Computed values

When a neutral vacant sulfur site (next to 1 Ca and 5 Pb) in CaPb4S5 [I4/m, #87] (pure-element reservoirs, 30-atom supercell) is calculated with r2SCAN, the formation energy is 2.82 eV.